Computed values

α-alumina, P substituting for Al, charge -2, atom: P with 3 O at 1.93 to 1.94 Å and 1 Al at 2.51 Å, part of the defect
functional: PBEsol ΔSCF on r2SCAN geometries
remark: such values missed their lab check, which had only other elements
P 2p core-level binding energy shift relative to substitutional P on the Al site in charge state +2: -7.07 eV

methyl-functionalized amorphous SiO2 (model of SiOCH) with 2.8 Si-CH3/nm² and 1.4 OH/nm², reaction O-H* + Ru(acac)3 → O-Ru(acac)2* + Hacac (Ru(acac)3 = tris(acetylacetonato)ruthenium) at a full inhibitor layer of bis(dimethylamino)dimethylsilane (bound by SiMe2(NMe2)2 + H* → SiC4H12N* + C2H7N; 0.7 per nm²), supercell area 1.45 nm², p_gas = 10 Pa
functional: transition-state theory on optB88-vdW//r2SCAN+rVV10
remark: not checked against measurements; crowded by its periodic images; one patch of a glass that a learned potential made; the slab may have a lower form; with estimated vibrations
Arrhenius activation energy for reaction from the adsorbed state (250 °C): 2.49 eV
log10 of the first-order rate constant for reaction of the adsorbed species, in s⁻¹, at 250 °C: -13.4

wurtzite Zn0.67Mg0.33O with La on 12.5% of the cation sites and compensating vacancies on 6.25% of the cation sites, stress-free, one quasi-random Zn23Mg16La6O48 cell
functional: r2SCAN+rVV10
remark: this method missed its lab check
ε_xx^∞ (x ⊥ c): 3.72
optical dielectric constant along the c-axis: 3.74

a free-standing (-101) film of 8 cation layers cut from monoclinic (P21/c) HfO2, with 5 H2O taken up on each face per 35 Å² cell
functional: r2SCAN+rVV10
remark: this method missed its lab check
surface energy γ (mean of both faces, relative to the crystal and free H2O at 0 K): -0.92 J m⁻²
binding energy per adsorbed H2O relative to the pristine film (negative for favorable binding): -1.199 eV

gas-phase dissociative ionization e⁻ + MoCp2Me2 → MoCpMe2 + Cp⁺ + 2 e⁻
functional: r2SCAN-D4//ωB97X-D3(BJ)
remark: not checked against measurements; a ground state's spin is unsure
thermochemical threshold E_th(0 K): 11.63 eV

gas-phase reaction Zn(NEtMe)2 → Zn(NHMe)(NEtMe) + C2H4
functional: transition-state theory on CCSD(T)//PBE0-D3(BJ)
remark: not checked against measurements
common logarithm of the unimolecular rate coefficient in the high-pressure limit (s⁻¹), 200 °C: -16.0
common logarithm of the unimolecular rate coefficient in the high-pressure limit (s⁻¹), 300 °C: -10.8
common logarithm of the unimolecular rate coefficient in the high-pressure limit (s⁻¹), 400 °C: -7.2

first transition state in the aqueous cleavage of the Si-O bond of Si(CH3)3-OSiH3 (a cluster model of a low-k organosilicate) by F⁻ with NH4⁺, 3 further explicit waters, etchant at 1 mol/L, its parts already together, associative path; at this point: Si-F forms
functional: B3LYP-D4/C-PCM
Si-O bond distance (bond to the leaving group): 1.784 Å
magnitude of the unstable-mode frequency: 102 1/cm
Si···F distance for the bond being formed: 2.224 Å
angle between the forming bond and the leaving-group bond: 177 degrees

F atom loss from gaseous TiF2(OH) to form TiF(OH)
functional: ωB97M-V//ωB97X-D3(BJ)
remark: not checked against measurements
dissociation energy at 0 K: 6.32 eV

V(NH2)(g) dissociating to V(g) and NH2(g)
functional: CCSD(T)//ωB97X-D3(BJ)
remark: not checked against measurements; a ground state's spin is unsure
dissociation energy at 0 K: 3.36 eV

the gas-phase dissociation CHI3⁻ → CHI2⁻ + I
functional: ωB97M-V//ωB97X-D3(BJ)
remark: not checked against measurements
dissociation energy D_0: 1.44 eV

β-Si3N4(0001) with 6.0 NH2 and 6.0 NH per nm², band of the antisymmetric N-H stretch of hydrogen-bonded NH2 bonded to two Si (one mode per cell) at the reacting site after the step N-MoF5* + NH3 → N-MoF4(NH2)* + HF (earlier: MoF6 binds at N-H and loses F as HF; one surface proton had also moved), 1.5 nm² cell
functional: r2SCAN+rVV10
remark: such values missed their lab check in r2SCAN+rVV10; the product may have lower forms
wave number (harmonic): 3123 1/cm
harmonic band position after H → D exchange: 2297 1/cm

Ag at the Σ9 (111)/(-1-15)[1-10] asymmetric tilt grain boundary in fcc Cu, substituted for Cu, areal solute concentration 3.01 atoms/nm²
functional: LAK + Landauer transport
remark: the same calculation in r2SCAN missed its lab check on pure metals' clean boundaries; a lower structure may exist; may not be converged
added area-specific resistance vs. the undoped boundary: 0.014 fΩ m²
RA: 0.160 fΩ m²
mean reflection coefficient for electrons arriving from the (111) grain: 14.8 %
mean reflection coefficient for electrons arriving from the (-1-15) grain: 15.7 %
Landauer conductance per unit area: 0.9504 ×10¹⁵ S/m²

vacuum-separated Hf0.5Zr0.5O2 (-111) slab containing 5 cation layers and constructed from the monoclinic structure (space group P21/c), Hf/Zr alternating plane by plane, after adsorption of 5 H2O per side per 44 Å² cell
functional: PBEsol on r2SCAN+rVV10 geometries
remark: not checked against measurements
energy with respect to the bulk monoclinic (P21/c) phase and isolated H2O at 0 K: -219.1 meV per cation

Al0.75Sc0.25N in the sodium chloride structure with Ca occupying 18.8% of the cation positions and 6.25% of the N positions left vacant to balance the charge, fully relaxed Al27Sc12Ca9N45 supercell, one special quasi-random structure
functional: DFT (PBEsol)
remark: not checked against measurements
unit-cell parameter a: 4.401 Å

c-indium oxide, P substituting for In, +2 charge state on the C2 indium site, excluding phonon scattering by free carriers
functional: PBEsol (partly with r2SCAN force constants) + T-matrix and Boltzmann transport
remark: the same calculation in r2SCAN missed its lab check on dopants that give free carriers; the defect's scattering is probably a little low
critical defect concentration for a 10% drop in κ_L at 300 K: 1.2e+19 cm^-3
critical defect concentration for a 50% drop in κ_L at 300 K: 2.2e+20 cm^-3

amorphous Ta2N with one Ta atom replaced by Ti, average over sites
functional: PBEsol on r2SCAN geometries
remark: not checked against measurements; a learned potential made the glass; sites were chosen for an easy hop of the host's atom
attractive interaction energy with a neighbouring Ta vacancy (negative if repulsive): 0.15 eV
E_m into a neighbouring V_Ta: 0.76 eV
difference in vacancy-mediated diffusion activation energy from Ta self-diffusion, taken as barrier difference less vacancy binding energy: -0.07 eV